Simulation summary

Q: What does r2SCAN + T-matrix and Boltzmann transport give for the point defect Ni_i in c-boron monoarsenide (charge q = 0, n_def = 1×10²⁰ cm⁻³) (remark: this method missed its lab check; rough, as an atom is too loosely held to be harmonic)?
A: The lattice thermal conductivity at 300 K (with only the defect's force-constant change, as if it had no mass) is 147 W/(m K).

Task: estimate the PBEsol on HSE06 geometries result for the Al_Ga-O_i associate in indium gallium zinc oxide (P2/m) (Ga and Zn ordered in rows, charge +1, spin 1/2, about Cs symmetry, nucleus: Ga with 5 O at 1.89 to 2.06 Å, 4.28 Å from the atom with the most spin) (remark: the isotropic part lacks core polarization).
Answer: isotropic ⁶⁹Ga hyperfine coupling a -3.51 MHz and axial ⁶⁹Ga hyperfine coupling b (A∥ = a + 2b) 0.13 MHz

Q: What does HSE06 ΔSCF on r2SCAN+rVV10 geometries give for an O atom (bonded to H and C; accepting an H bond from O, donating an H bond to O) of intact adsorbed acetylacetone (enol) on amorphous Al2O3 with 7.2 OH per nm² (coverage 0.90 per nm²) (remark: not checked against measurements; one small patch, and a learned potential made the glass; the surface is metastable, as it has a lower form)?
A: The core-level O 1s binding-energy shift (relative to O bonded to H and C in gaseous Hacac) is 0.65 eV.

Task: estimate the CCSD(T)//ωB97X-D3(BJ) result for dissociative ionization of gaseous HfF2 into HfF + F⁺ + 2 e⁻ by electron impact (remark: not checked against measurements; the spin-orbit correction may lower a closed shell slightly too much).
Answer: thermochemical threshold energy at 0 K 24.13 eV